DFT results

## CoCu2Al4 in R-3m, neutral Cu vacancy, 28-atom cell, from the pure elements
r2SCAN results
ΔEf: 0.97 eV

## monoclinic Sc4GeCBi in P21/m, no. 11, Ge_i× defect, 28-atom cell, from the pure elements
PBEsol results
ΔEf: 0.66 eV